NH3 on the (101) surface of α-cristobalite SiO2 carrying 4.9 Si–H groups per nm², 0.61 intact molecules per nm² by RPBE-D3//r2SCAN+rVV10 (remark: not checked against measurements) -> adsorption energy E_ads (negative = exothermic) -0.21 eV
gas-phase reaction Mo(MeCp)(CO)2(NO) + Si(OH)(NH2)3 → Mo(OSi(NH2)3)(CO)2(NO) + MeCpH, second reactant: a molecular model of a silanol on nitride; surface modeled: silicon nitride; MeCpH: 1-methylcyclopentadiene by r2SCAN-D4//ωB97X-D3(BJ) (remark: not checked against measurements; the saddle lies below the separated products; another of the model's groups binds in the highest saddle, which may lie too low; part of the path wasn't followed, so the barrier may be higher) -> enthalpy of the singlet transition state relative to the separated reactants at 298 K 39.8 kJ/mol
isolated system of one neutral neon atom and one neutral bromine atom, lowest state found, E(AB) − E(A) − E(B) by scalar-relativistic r2SCAN (remark: not checked against measurements) -> interaction potential at an internuclear distance of 0.15 Å 11565.0 eV, interaction potential at an internuclear distance of 0.2 Å 6734.6 eV, interaction potential at an internuclear distance of 0.25 Å 4284.6 eV, interaction potential at an internuclear distance of 0.3 Å 2815.3 eV, interaction potential at an internuclear distance of 0.35 Å 1913.9 eV, interaction potential at an internuclear distance of 0.4 Å 1343.4 eV
rutile TiO2 with 1 Ti replaced by Zr in a supercell of 8 formula units, (110) film clamped to the lattice of RuO2, space group P1, the ideal rutile cell's axes a ≤ b, single domain at 0 K and fixed strain by r2SCAN+rVV10 with PBEsol's Born charges and ε∞ (remark: this method missed its lab check; functionals give different space groups; for one orientation of the dopants; seems to include a switch that may be irreversible; the cell is polar, so this may be a frozen ferroelectric's response; r2SCAN+rVV10 missed a lab check of how strain shifts anatase's soft mode; undoped rutile TiO2 comes out much too soft) -> out-of-plane polarization change ΔP⊥ under a field of 1 MV/cm applied in the softer sense 31.93 μC/cm², energy density ∫E dP on charging to 1 MV/cm in the softer of the two out-of-plane directions 12.85 J/cm³